Within r²SCAN, Cs2LiAgF6 (P-3m1, trigonal) is found to have a formation energy of -2.4 eV/atom.

RePt3 (R-3m, rhombohedral) was studied in r²SCAN, where its formation energy equals -0.1 eV/atom.

LiAs2F7 (Cm, monoclinic) was studied in r2SCAN+rVV10, where its formation energy equals -2.4 eV/atom.

Ir2SnB2 (Fddd, orthorhombic) was studied in GGA-PBE, where its formation energy equals -0.1 eV/atom.